Calculated properties

Zr4Pt2In5 in P2/m by r2SCAN meta-GGA => C44 68.4 GPa, C55 45.1 GPa, C66 70.9 GPa, C15 -14.4 GPa, C25 -5.2 GPa, C35 6.4 GPa
Li3TlU2Se6 in C2/m by HSE06 hybrid DFT => calculated lowest direct bandgap 1.12 eV
Mg2Ag4Sn in Immm by r2SCAN meta-GGA => L* value 86, a* (CIELAB colour) 0.00, CIE 1976 b* coordinate 0.00, C* 0.00
CrAlGe in Fdd2 by r2SCAN meta-GGA => absorption cross section per particle volume (C_abs/V) for a small sphere immersed in water, 400 to 700 nm 7.4 μm²/μm³, absorption cross section per particle volume (C_abs/V) for a small sphere immersed in water, 700 to 1350 nm 4.0 μm²/μm³